Simulation summary

With GGA-PBEsol, we obtain for BaLaCoRuO₆ (space group #82) a DOS within ~0.2 eV of E_F of 0.566 states/eV per atom, a spin polarisation near the Fermi level of -37.88 % and a largest local spin magnetic moment μ_spin of 2.628 μ_B. Calculations on NiAgAl₃ (space group #8) (at the lattice parameters of NiAgIr₃) with LDA yield a DOS within ~0.2 eV of E_F of 0.401 states/eV per atom. Calculations on Np₂Rh₂Sn (space group #127) (uniaxial [001] strain of +2%) with GGA-PBEsol yield a DOS within ~0.2 eV of E_F of 2.745 states/eV per atom, a spin polarisation near the Fermi level of 79.14 %, a largest local spin magnetic moment μ_spin of 3.346 μ_B, an energy difference ΔE with respect to the unstrained lattice of 1.676 meV/atom and a σ (uniaxial, tension positive) of 1.231 GPa. With r2SCAN+rVV10, we obtain for HfSnMnN (space group #63) a DOS within ~0.2 eV of E_F of 0.772 states/eV per atom. Calculations on Ti₃W₂ (space group #166) with SOGGA11 yield a DOS within ~0.2 eV of E_F of 1.183 states/eV per atom. With GGA-PBEsol, we obtain for In₅NAs₂Sb₂ (space group #160) a DOS within ~0.2 eV of E_F of 0.169 states/eV per atom. With r²SCAN, we obtain for SnCd₄Se₄Te (space group #160) ((0001) biaxial strain, ε = +1.6%) a DOS within ~0.2 eV of E_F of 0.125 states/eV per atom, an energy difference ΔE with respect to the unstrained lattice of 3.511 meV/atom and an average of the two in-plane principal stresses (tension taken as positive) of 1.545 GPa. Calculations on Pd2Sn (space group P63/mmc) with SCAN yield a DOS within ~0.2 eV of E_F of 0.401 states/eV per atom. Calculations on Nb2Au3 (space group I4/mmm) with r2SCAN-L yield a DOS within ~0.2 eV of E_F of 0.717 states/eV per atom. Calculations on Ca2TiS2Se2 (space group I4/mmm) (on the lattice of Ca2HfS2Se2) with OFR2 yield a DOS within ~0.2 eV of E_F of 0.191 states/eV per atom. With optB88-vdW, we obtain for Ta₃Cu₅ (space group #123) a DOS within ~0.2 eV of E_F of 0.801 states/eV per atom. With GGA-PBEsol, we obtain for CoCuIn (space group #107) (pressurized to 12 GPa) a DOS within ~0.2 eV of E_F of 0.592 states/eV per atom and a mean magnitude of the group velocity on the Fermi surface of 3.251 10⁵ m/s. Calculations on Nb₃Al₄ (space group #71) with WC yield a DOS within ~0.2 eV of E_F of 0.531 states/eV per atom. With LDA, we obtain for RuCo₃ (space group #187) a DOS within ~0.2 eV of E_F of 1.081 states/eV per atom, a mean magnitude of the group velocity on the Fermi surface of 3.329 10⁵ m/s, a spin polarisation near the Fermi level of -13.13 % and a largest local spin magnetic moment μ_spin of 1.504 μ_B. With r²SCAN, we obtain for MoCo5 (space group Cmmm) a DOS within ~0.2 eV of E_F of 0.923 states/eV per atom, a spin polarisation near the Fermi level of -30.66 %, a Hill-averaged shear modulus G_H of 102.5 GPa, an aggregate Young's modulus Y (VRH) of 264.3 GPa, a largest local spin magnetic moment μ_spin of 1.762 μ_B and a ν_VRH of 0.289. With r²SCAN, we obtain for SrPt₂PbGe (space group #129) a DOS within ~0.2 eV of E_F of 0.470 states/eV per atom. Calculations on TaIr2In (space group P4/mmm) (on the lattice of TaCo2In) with v2-sregTM yield a DOS within ~0.2 eV of E_F of 1.079 states/eV per atom and a mean magnitude of the group velocity on the Fermi surface of 3.266 10⁵ m/s. Calculations on Zr3Ti3GaBi2 (space group P-62m) with vdW-DF3-opt2 yield a DOS within ~0.2 eV of E_F of 0.346 states/eV per atom. With HSE, we obtain for Co₄Al₃Ni₃ (space group #156) a DOS within ~0.2 eV of E_F of 0.319 states/eV per atom, a spin polarisation near the Fermi level of -30.71 % and a largest local spin magnetic moment μ_spin of 2.211 μ_B. With r²SCAN, we obtain for MoAg (space group #166) a DOS within ~0.2 eV of E_F of 0.717 states/eV per atom, a mean magnitude of the group velocity on the Fermi surface of 6.327 10⁵ m/s and a relative total energy (Pmma phase taken as zero) of 22.01 meV/atom. With r2SCAN+rVV10, we obtain for Y2Ni4AlGe3 (space group P-4m2) (+3% uniaxial strain along [100]) a DOS within ~0.2 eV of E_F of 0.573 states/eV per atom. With HSE, we obtain for Cu₂PbTe₃ (space group #44) (at the lattice parameters of Cu₂SnTe₃) a DOS within ~0.2 eV of E_F of 0.102 states/eV per atom. With GGA-PBEsol, we obtain for VMnIrNi (space group Pmmm) (remark: doubtful) a DOS within ~0.2 eV of E_F of 0.795 states/eV per atom, a mean magnitude of the group velocity on the Fermi surface of 3.279 10⁵ m/s, a spin polarisation near the Fermi level of 3.36 %, a largest local spin magnetic moment μ_spin of 1.918 μ_B, a magnetocrystalline anisotropy per atom (positive favours an easy axis over an easy plane) of -0.144 meV/atom and a MAE density (easy axis if positive) of -1.916 MJ/m³. Calculations on Sc₂TiCu (space group #123) (uniaxial [001] strain of -1.5%) with vdW-DF3-opt2 yield a DOS within ~0.2 eV of E_F of 1.138 states/eV per atom, a mean magnitude of the group velocity on the Fermi surface of 2.494 10⁵ m/s, an energy difference ΔE with respect to the unstrained lattice of 0.696 meV/atom and a σ (uniaxial, tension positive) of -0.804 GPa. With GGA-PBEsol, we obtain for Ru₂Ir₃Co (space group #38) (uniaxial [100] strain of +1%) a DOS within ~0.2 eV of E_F of 1.107 states/eV per atom, a spin polarisation near the Fermi level of 3.36 %, a largest local spin magnetic moment μ_spin of 0.874 μ_B, an energy difference ΔE with respect to the unstrained lattice of 2.220 meV/atom and a σ (uniaxial, tension positive) of 5.320 GPa. Calculations on Cr₇Sn (space group #200) with HSE yield a DOS within ~0.2 eV of E_F of 0.683 states/eV per atom. With optB88-vdW, we obtain for GaSnBi (space group #107) a DOS within ~0.2 eV of E_F of 0.517 states/eV per atom and a mean magnitude of the group velocity on the Fermi surface of 10.71 10⁵ m/s. With optB88-vdW, we obtain for AgInBi (space group R3m) a DOS within ~0.2 eV of E_F of 0.402 states/eV per atom. With GGA-PBEsol, we obtain for TaAgCu4 (space group F-43m) (on the lattice of TaRhCu4) a DOS within ~0.2 eV of E_F of 0.232 states/eV per atom, a Hill-averaged shear modulus G_H of 102.6 GPa, an aggregate Young's modulus Y (VRH) of 268.0 GPa, an elastic constant C11 of 344.1 GPa, an elastic constant C12 of 172.9 GPa and an elastic constant C44 of 115.8 GPa. Calculations on Ni3AuIn2 (space group P6/mmm) (-1.6% biaxial strain in the (0001) plane) with r²SCAN yield a DOS within ~0.2 eV of E_F of 0.767 states/eV per atom, an energy difference ΔE with respect to the unstrained lattice of 7.305 meV/atom and an average of the two in-plane principal stresses (tension taken as positive) of -4.623 GPa. With WC, we obtain for ScTaRuIn (space group #99) a DOS within ~0.2 eV of E_F of 0.809 states/eV per atom and a mean magnitude of the group velocity on the Fermi surface of 2.212 10⁵ m/s. Calculations on HgInAs (space group #12) (uniaxial [001] strain of +1.2%) with GGA-PBEsol yield a DOS within ~0.2 eV of E_F of 0.335 states/eV per atom and a σ (uniaxial, tension positive) of 0.721 GPa.